According to r2SCAN + spin-orbit coupling, hole carriers in yttrium platinum germanide (YPtGe2) [Immm] (remark: The undoped crystal's own electrons and holes change the coefficient by 10 μV/K or more up to 10²¹ per cm³ at 300 K, up to 10²¹ at 600 K and up to 10²¹ at 900 K, and the second set's often at heavier doping and lower temperature too. Those values hang on the overlap, and on giving electrons and holes the same relaxation time. HSE06 gives these bands no gap) has a Seebeck coefficient at 900 K (doping 1e+20 per cm³) of 8 μV/K.
At the r2SCAN + spin-orbit coupling level, holes in Mg2Ir5B2As [P4/mbm] (remark: The undoped crystal's own electrons and holes change the coefficient by 10 μV/K or more up to 10²¹ per cm³ at 300 K, up to 10²¹ at 600 K and up to 10²¹ at 900 K, and the second set's often at heavier doping and lower temperature too. Those values, of which some even have their sign reversed, hang on the overlap, and on giving electrons and holes the same relaxation time. r2SCAN can close a real gap) shows a Seebeck coefficient at 900 K (doping 1e+18 per cm³) of -5 μV/K, a Seebeck coefficient at 900 K (doping 1e+19 per cm³) of -5 μV/K, a Seebeck coefficient at 900 K (doping 1e+20 per cm³) of -5 μV/K and a Seebeck coefficient at 900 K (doping 1e+21 per cm³) of -7 μV/K.
At the r2SCAN + spin-orbit coupling level, electrons in Na3InCl6 [P-31c] shows a Seebeck coefficient at 900 K (doping 1e+21 per cm³) of -60 μV/K.
According to HSE06 + spin-orbit coupling, n-type conduction in SrB2C2 [I4/mcm] has a Seebeck coefficient at 900 K (doping 1e+18 per cm³) of -250 μV/K.
At the HSE06 + spin-orbit coupling level, holes in Zn4B6O12Se [I-43m] shows a Seebeck coefficient at 900 K (doping 1e+18 per cm³) of 851 μV/K, a Seebeck coefficient at 900 K (doping 1e+19 per cm³) of 653 μV/K, a Seebeck coefficient at 900 K (doping 1e+20 per cm³) of 455 μV/K and a Seebeck coefficient at 900 K (doping 1e+21 per cm³) of 256 μV/K.
According to HSE06 + spin-orbit coupling, hole carriers in Li4GeO4 (lithium orthogermanate) [Cmcm] has a Seebeck coefficient at 900 K (doping 1e+18 per cm³) of 874 μV/K, a Seebeck coefficient at 900 K (doping 1e+19 per cm³) of 676 μV/K, a Seebeck coefficient at 900 K (doping 1e+20 per cm³) of 478 μV/K and a Seebeck coefficient at 900 K (doping 1e+21 per cm³) of 284 μV/K.
According to HSE06 + spin-orbit coupling, n-type conduction in ordered Bi2Te1.5Se1.5 [R3m] has a Seebeck coefficient at 900 K (doping 1e+18 per cm³) of -17 μV/K and a Seebeck coefficient at 900 K (doping 1e+19 per cm³) of -55 μV/K.
According to HSE06 + spin-orbit coupling, holes in hexagonal elpasolite Cs2NaAlF6 [R-3m] (remark: The holes are so heavy that they may hop rather than move in bands, which the calculation assumes) has a Seebeck coefficient at 900 K (doping 1e+18 per cm³) of 932 μV/K, a Seebeck coefficient at 900 K (doping 1e+19 per cm³) of 734 μV/K, a Seebeck coefficient at 900 K (doping 1e+20 per cm³) of 536 μV/K and a Seebeck coefficient at 900 K (doping 1e+21 per cm³) of 340 μV/K.